Simulation summary

bcc Ar [Im-3m, no. 229] / LDA (VWN) (remark: doubtful: it includes the strain energy of another functional's geometry) / energy relative to the face-centred cubic (fcc) structure: 2.35 meV per atom
hcp Rh [P63/mmc, no. 194] / r2SCAN-L (remark: doubtful: it includes the strain energy of another functional's geometry) / energy relative to the face-centred cubic (fcc) structure: 40.41 meV per atom
Xe [P63/mmc, no. 194] / rVV10 / energy relative to the face-centred cubic (fcc) structure: -0.04 meV per atom
Rn [Im-3m, no. 229] / DFT (LDA) / energy relative to the face-centred cubic (fcc) structure: 13.04 meV per atom